Computed values

- Al4SiO8 (space group C2/m, no. 12): GGA-PBEsol shear modulus 109 GPa, Young's modulus 275 GPa
- La8TiIr24Ga15 (space group Cmm2, no. 35): r²SCAN shear modulus 89 GPa, Young's modulus 229 GPa
- Cs8Cd7In8WF48 (space group Cm, no. 8): r²SCAN shear modulus 17 GPa, Young's modulus 43 GPa
- Sc2PTe (space group R-3m, no. 166): r²SCAN shear modulus 57 GPa, Young's modulus 139 GPa
- Zr9O2N4 (space group C2/m, no. 12): GGA-PBEsol shear modulus 92 GPa, Young's modulus 239 GPa
- LaPdAs (space group P6_3/mmc, no. 194): r²SCAN shear modulus 42 GPa, Young's modulus 111 GPa
- HfTeSe (space group P3m1, no. 156): r2SCAN+rVV10 shear modulus 22 GPa, Young's modulus 53 GPa
- Cd15PdO8Te8 (space group C2, no. 5): r²SCAN shear modulus 15 GPa, Young's modulus 41 GPa
- Mn5PdS8 (space group C2/m): r²SCAN shear modulus 22 GPa, Young's modulus 61 GPa
- Cu2CdO4 (space group I4_1/a, no. 88): r2SCAN+U shear modulus 56 GPa, Young's modulus 148 GPa
- Zr8C4O3 (space group C2/m, no. 12): r²SCAN shear modulus 125 GPa, Young's modulus 311 GPa
- YCr8Ti7F48 (space group P-1): r2SCAN+U shear modulus 30 GPa, Young's modulus 67 GPa
- Ho6NiBi2 (space group P-62m): r²SCAN shear modulus 36 GPa, Young's modulus 91 GPa
- ilmenite CdSnO3 (space group R-3): r²SCAN shear modulus 49 GPa, Young's modulus 134 GPa
- MgSb4O8 (space group P1, no. 1): r²SCAN shear modulus 15 GPa, Young's modulus 38 GPa
- Fe5Pt3 (space group Cmmm, no. 65): r²SCAN shear modulus 54 GPa, Young's modulus 149 GPa